one N atom replacing O in the vicinity of the bixbyite-type In2O3(001)/amorphous Al2O3 interface, 2.5 Å inside the bixbyite In2O3 layer, measured from interface 1 by HISS (remark: one site in one model; a metastable level in HSE06; the same calculation in HSE06 missed its lab check) => ε(+3/+2) − E_VBM of bixbyite In2O3 2.08 eV, ε(+2/+1) − E_VBM of bixbyite In2O3 2.36 eV, ε(+1/0) − E_VBM of bixbyite In2O3 1.77 eV